Formula, Symmetry, Case, Theory, Remark, EA [eV]
Pb2Sn2S3Se, P4mm, "(110) surface, 11.7 Å film", DFT-PBEsol, -, 3.40
Ba₄SbBr₅, C2/m, "(110) slab, 14.2 Å thick film", DFT-PBEsol, -, 2.53
barium cadmium oxide BaCdO₂, Pnma, "(001) slab, 6.0 Å thick film", DFT-r2SCAN, -, 3.25
ordered PbSe₀.₈Te₀.₂, Immm, "(001) slab, 10.9 Å thick film", BEEF-vdW, -, 4.62
K₂MgGeS₄, C2, "(100) slab, 7.1 Å thick film", HISS+SOC, -, 1.35
ordered BaSe₀.₅Te₀.₅, P4/mmm, "(110) slab, 10.1 Å thick film", TASK, -, 1.14
potassium silver cobalt hydride K₂AgCoH₆, P-3m1, "(11-20) slab, 11.2 Å thick film", DFT-HSE06, -, 1.61
YTlSeTe, P-6m2, "(11-20) surface, 6.3 Å film", DFT-HSE06, -, 2.69
ordered In₀.₈Ga₀.₂As, I-4, "(100) slab, 14.2 Å thick film", HISS, -, 3.66
Mg2Cd3Te5, C2, "(100) surface, 15.3 Å film", DFT-PBEsol, -, 4.18
HfSe3, P21/m, "sheet, 3 layers", DFT-r2SCAN, -, 4.91
sodium silver chloride Na₂AgCl₃, Immm, "(010) slab, 11.1 Å thick film", DFT-HSE06, -, 2.32
InAl₂P₂As, Cm, "(010) slab, 10.0 Å thick film", MVS, -, 4.36
ZnPS3, -, sheet, DFT-r2SCAN, -, 3.23
cesium rubidium scandium fluoride Cs₂RbScF₆, Fm-3m, "(110) slab, 13.2 Å thick film", DFT-HSE06, -, 1.27
Mg₂Pb₃S₄Se, R-3m, "(11-20) slab, 6.0 Å thick film", DFT-r2SCAN, -, 4.27
LaNb2O6, C2/m, "(110) surface, 14.7 Å film", DFT-HSE06, -, 2.59
ordered In₀.₅Ga₀.₅S₀.₅Se₀.₅, Pmn2₁, "(100) slab, 5.8 Å thick film", DFT (LDA), -, 4.85
YNbO4, P2/c, "(010) surface, 16.2 Å film", DFT-PBEsol, -, 4.01
ordered W₀.₅Mo₀.₅SeTe, C2/m, "two-dimensional (2D) nanosheet, 1 monolayer", r2SCAN+D3(BJ), doubtful, 4.19
Sr₂AsCl, R-3m, "(11-20) slab, 8.9 Å thick film", DFT (LDA), -, 2.19
As₂OS₂, P1, "two-dimensional (2D) nanosheet, 1 monolayer", PBEsol+D3(BJ), -, 3.79
KCdSbCl₆, P312, "(11-20) slab, 10.3 Å thick film", DFT-r2SCAN, -, 3.61
Ca₄GeS₅, I4, "(100) slab, 17.7 Å thick film", HLE16, -, 2.44
ordered WS₁.₅Te₀.₅, -, "selenium on the sulfur site (site 2 of 3) in a sheet, 8.33% Se doping", HISS, doubtful, 4.22
ordered Ga₀.₄Al₀.₆As₀.₄Sb₀.₆, R3m, "(11-20) slab, 4.2 Å thick film", TASK, -, 3.15
strontium oxide SrO₂, Cmcm, "(100) slab, 7.7 Å thick film", EV93, -, 1.63
strontium copper hafnium selenide Sr₂Cu₂HfSe₅, C2/m, "(010) slab, 8.0 Å thick film", DFT-HSE06, -, 2.91
SnSi₄C, Imm2, "(100) slab, 3.6 Å thick film", DFT-r2SCAN, -, 3.94
Bi₃Sb₃S₄Te₅, P1, "two-dimensional (2D) nanosheet, 2-layer slab", BEEF-vdW, doubtful, 4.49
ordered Cd₀.₅Hg₀.₅Te, -, "thin film exposing the (001) face, approximately 12 Å thick, indexed in the ordered unit cell, with S on the outermost Te sites", DFT-PBEsol, -, 4.45
praseodymium thallium telluride PrTlTe₂, R-3m, "(11-20) slab, 4.5 Å thick film", DFT-PBEsol, -, 4.38